amorphous SiO2 with 4.1 OH/nm², reaction O-[C6H15Si]* + Hf(NMe2)4 → O-Hf(NMe2)3* + [C6H15Si]NMe2 (Hf(NMe2)4 = tetrakis(dimethylamido)hafnium) at a full inhibitor layer of butyl(dimethylamino)dimethylsilane (bound by SiMe2(nBu)(NMe2) + H* → SiC6H15* + C2H7N; 2.1 per nm²), 1.45 nm² supercell, gas pressure 10 Pa
functional: transition-state theory on r2SCAN+rVV10
remark: not checked against measurements; from a constrained structure, not a true saddle; one patch of a glass that a learned potential made; the separated products may be too high; the slab has a lower form; the true top may be higher; with estimated vibrations
log10 of the net rate per site in s⁻¹, ignoring competing reactions (150 °C): -17.6
log10 of the net rate per site in s⁻¹, ignoring competing reactions (250 °C): -15.3
log10 of the net rate per site in s⁻¹, ignoring competing reactions (350 °C): -13.7

amorphous Si3N4 film surface with NH2 and NH site densities of 4.3 and 4.3 nm⁻², respectively, reaction N-H* + Hf(NMe2)4 → N-Hf(NMe2)3* + HNMe2 (Hf(NMe2)4 = tetrakis(dimethylamido)hafnium) at a full inhibitor layer of HCOOH (bound by HCOOH + NH2* → CHO2* + NH3; 4.3 per nm²), 1.16 nm² supercell, gas pressure 10 Pa
functional: transition-state theory on rev-vdW-DF2//r2SCAN+rVV10
remark: not checked against measurements; an unconfirmed saddle; its edge-sharing tetrahedra may be unusually reactive; one patch of a glass that a learned potential made; the separated products may be too high; the slab has a lower form; with estimated vibrations
log10 of the net rate per site in s⁻¹, ignoring competing reactions (150 °C): -2.6
log10 of the net rate per site in s⁻¹, ignoring competing reactions (250 °C): -3.0
log10 of the net rate per site in s⁻¹, ignoring competing reactions (350 °C): -3.2